formula; case; functional; remark; valence band maximum of the slab's upper half relative to vacuum [eV]; LUMO energy of the top half of the slab with respect to the vacuum level [eV]
initially bare bixbyite Y2O3(111), after replacing 0.5 O per nm² by S; 1.94 nm² cell; r2SCAN+rVV10; -; -5.37; -2.51
α-quartz SiO2(10-10) with 7.6 vicinal silanols per nm², after replacing 5.3 OH per nm² by Cl; in-plane supercell area: 1.31 nm2; HSE06//r2SCAN+rVV10; -; -8.86; -1.26
monolayer-H-terminated 4H-SiC(000-1), one H per surface C atom, after adsorbing 1.0 HF per nm²; in-plane supercell area: 0.98 nm2; HSE06//r2SCAN+rVV10; "a rebuilt layer, which a real surface needn't reach; on the hexagonally stacked one of this polytype's two terraces; r2SCAN+rVV10 missed its lab check on level shifts"; -5.01; -1.52
initially bare GaAs(110), after adsorbing 6.7 HBr per nm²; 1.35 nm² cell; r2SCAN+rVV10; "a rebuilt layer, which a real surface needn't reach; this method missed its lab check on level shifts"; -4.78; -3.15
partially Br-exchanged AlN(10-10) (4.3 OH per nm² replaced by Br), originally with one OH on each top Al and one H on each top N; in-plane supercell area: 0.93 nm2; HSE06//r2SCAN+rVV10; the starting surface has a lower form; -7.04; -2.10
Ge(100)-(2×1), with one Cl on each dimer atom, after replacing 4.7 Cl per nm² by F; 1.28 nm² cell; HSE06//r2SCAN+rVV10; r2SCAN+rVV10 missed its lab check on level shifts; -7.25; -5.55
a rearranged form of amorphous Si3N4 with F and NH, after adsorbing 3.4 HF per nm²; 1.16 nm² cell; HSE06//r2SCAN+rVV10; "a rebuilt layer, which a real surface needn't reach; one patch of a glass that a learned potential made"; -7.11; -1.17